r2SCAN on HSE06 geometries predicts that a defect pair of a Sc-on-Hf substitution and a C-on-O substitution (Sc_Hf–C_O) in monoclinic HfO₂ (charge +2, spin 1/2, on the O site with 3 Hf at a mean 2.08 Å, about C1 symmetry, nucleus: O with 1 C at 1.37 Å, 1 Hf at 2.17 Å and 1 Sc at 2.24 Å, 1.37 Å from the atom with the most spin) (remark: in a test radical the isotropic part was over 25% off the all-electron value) has a ¹⁷O isotropic hyperfine coupling constant of -23.4 MHz and a uniaxial hyperfine constant b of the oxygen-17 nucleus (A∥ = a + 2b) of -20.6 MHz.
PBEsol on HSE06 geometries gives a defect pair of a Ti-on-Zr substitution and a Ga-on-Zr substitution (Ti_Zr–Ga_Zr) in monoclinic O₂Zr (P2₁/c, monoclinic) (charge 0, spin 1/2, about C1 symmetry, nucleus: O with 1 Ti at 1.96 Å and 1 Zr at 2.15 Å, with the most spin) (remark: a lower, rearranged state exists) a ¹⁷O isotropic hyperfine coupling constant of -27.2 MHz, a uniaxial hyperfine constant b of the oxygen-17 nucleus (A∥ = a + 2b) of -96.5 MHz, a CQ(¹⁷O) of -9.90 MHz and a Voronoi spin population of the atom of 0.645 electrons.
DD-PBE0 on HSE06 geometries predicts that C on O's site next to Y on Al's site in α-Al2O3 (R-3c) (charge -1, spin 1/2, about C1 symmetry, nucleus: O with 4 Al at 1.85 to 1.96 Å, 2.65 Å from the atom with the most spin) has a ¹⁷O isotropic hyperfine coupling constant of -24.2 MHz, a uniaxial hyperfine constant b of the oxygen-17 nucleus (A∥ = a + 2b) of -4.21 MHz, a CQ(¹⁷O) of 2.11 MHz and a Voronoi spin population of the atom of 0.029 electrons.